{"formula": "the gas-phase reaction Al(N(CH3)2)2(acac) → Al(N(CH3)2)2(CH3) + CH3C(O)CHCO", "case": "acac: acetylacetonate", "xc": "RPBE//PBE0-D3(BJ)", "remark": "not checked against measurements", "reaction enthalpy at 298 K [kJ/mol]": 253.9}
{"formula": "α-cristobalite SiO2(101) surface with 4.9 single silanol groups per nm²", "case": "band of the symmetric Si-H stretch of SiH2 bonded to I and O (one mode per cell) at the reacting site before the step O-SiH2I* + H2O → O-SiH2(OH)* + HI (earlier: SiH2I2 binds at O-H and loses I as HI), 1.6 nm² surface cell", "xc": "PBEsol", "mean length of the stretching bonds [Å]": 1.488}